Computed values

Compound & Symmetry & Theory & Remark & Result \\
\hline
ordered In$_2$Te$_{3.5}$Se$_{1.5}$ & Pm & an optimally tuned hybrid (PBE-based, with a spin-orbit correction) & - & theoretical excess of the least direct gap over the band gap, by the optimally tuned hybrid 0.02 eV \\
K2MgSiTe4 & I-42m & an optimally tuned hybrid (PBE-based, with a spin-orbit correction) & - & theoretical excess of the least direct gap over the band gap, by the optimally tuned hybrid 0.13 eV \\
BeSiN2 & Pmc21 & an optimally tuned hybrid (PBE-based) & - & theoretical excess of the least direct gap over the band gap, by the optimally tuned hybrid 0.61 eV; tuned share of exact exchange at short range 29.6 %; spread of the Wannier function that it's tuned on 1.22 Å² \\
SrLu$_2$O$_4$ & Cmcm & an optimally tuned hybrid (PBE-based, with a spin-orbit correction) & - & theoretical excess of the least direct gap over the band gap, by the optimally tuned hybrid 0.12 eV \\
ZrMo$_2$O$_8$ & C2/m & an optimally tuned hybrid (PBE-based, with a spin-orbit correction) & - & theoretical excess of the least direct gap over the band gap, by the optimally tuned hybrid 0.02 eV \\
AgAl$_2$SbTe$_2$ & I$\bar{4}$m2 & an optimally tuned hybrid (PBE-based, with a spin-orbit correction) & - & theoretical excess of the least direct gap over the band gap, by the optimally tuned hybrid 0.00 eV \\
Rb2ZrAs2 & Ibam & an optimally tuned hybrid (PBE-based, with a spin-orbit correction) & - & theoretical excess of the least direct gap over the band gap, by the optimally tuned hybrid 0.00 eV \\
AlN & P6$_1$22 & an optimally tuned hybrid (PBE-based) & - & theoretical excess of the least direct gap over the band gap, by the optimally tuned hybrid 0.00 eV; tuned share of exact exchange at short range 27.4 %; spread of the Wannier function that it's tuned on 1.41 Å² \\
AgCuSb2Se4 & P21/m & an optimally tuned hybrid (PBE-based, with a spin-orbit correction) & - & theoretical excess of the least direct gap over the band gap, by the optimally tuned hybrid 0.04 eV \\
DySF & P4/nmm & an optimally tuned hybrid (PBE-based) & 4f levels left out & theoretical excess of the least direct gap over the band gap, by the optimally tuned hybrid 0.00 eV; tuned share of exact exchange at short range 30.4 %; spread of the Wannier function that it's tuned on 2.70 Å² \\
Cu$_2$ZnSiTe$_2$S$_2$ & C2 & an optimally tuned hybrid (PBE-based, with a spin-orbit correction) & - & theoretical excess of the least direct gap over the band gap, by the optimally tuned hybrid 0.01 eV \\
TiSnO$_4$ & Cmm2 & an optimally tuned hybrid (PBE-based, with a spin-orbit correction) & - & theoretical excess of the least direct gap over the band gap, by the optimally tuned hybrid 0.00 eV \\
kesterite Ag$_2$ZnSnS$_4$ & - & an optimally tuned hybrid (PBE-based, with a spin-orbit correction) & - & theoretical excess of the least direct gap over the band gap, by the optimally tuned hybrid 0.00 eV \\
10H-ZnS & - & an optimally tuned hybrid (PBE-based, with a spin-orbit correction) & - & theoretical excess of the least direct gap over the band gap, by the optimally tuned hybrid 0.00 eV \\
TlBaMg$_3$V$_3$O$_{12}$ & C2/c & an optimally tuned hybrid (PBE-based, with a spin-orbit correction) & - & theoretical excess of the least direct gap over the band gap, by the optimally tuned hybrid 0.00 eV \\
CuAlSi$_2$As$_4$ & I$\bar{4}$ & an optimally tuned hybrid (PBE-based, with a spin-orbit correction) & - & theoretical excess of the least direct gap over the band gap, by the optimally tuned hybrid 0.00 eV \\
Cu$_3$TaTe$_4$ & P$\bar{4}$3m & an optimally tuned hybrid (PBE-based, with a spin-orbit correction) & - & theoretical excess of the least direct gap over the band gap, by the optimally tuned hybrid 0.62 eV \\
ordered AlSb$_{0.25}$As$_{0.75}$ & Pmn2$_1$ & an optimally tuned hybrid (PBE-based, with a spin-orbit correction) & - & theoretical excess of the least direct gap over the band gap, by the optimally tuned hybrid 0.00 eV \\
Sc$_2$Si$_4$O$_{11}$ & C2/c & an optimally tuned hybrid (PBE-based) & - & theoretical excess of the least direct gap over the band gap, by the optimally tuned hybrid 0.14 eV; tuned share of exact exchange at short range 33.5 %; spread of the Wannier function that it's tuned on 0.98 Å² \\
Zn$_3$HfTi$_2$N$_6$ & P31m & an optimally tuned hybrid (PBE-based, with a spin-orbit correction) & - & theoretical excess of the least direct gap over the band gap, by the optimally tuned hybrid 0.32 eV \\
CaSbS$_2$F & Pca2$_1$ & an optimally tuned hybrid (PBE-based, with a spin-orbit correction) & - & theoretical excess of the least direct gap over the band gap, by the optimally tuned hybrid 0.03 eV \\
ordered Ga$_{0.5}$Al$_{0.5}$SiAs & P6$_3$mc & an optimally tuned hybrid (PBE-based, with a spin-orbit correction) & - & theoretical excess of the least direct gap over the band gap, by the optimally tuned hybrid 0.15 eV \\
Bi$_2$O$_2$S & Pnnm & an optimally tuned hybrid (PBE-based, with a spin-orbit correction) & - & theoretical excess of the least direct gap over the band gap, by the optimally tuned hybrid 0.45 eV \\
Bi2MgTiO6 & P21/c & an optimally tuned hybrid (PBE-based, with a spin-orbit correction) & - & theoretical excess of the least direct gap over the band gap, by the optimally tuned hybrid 0.21 eV \\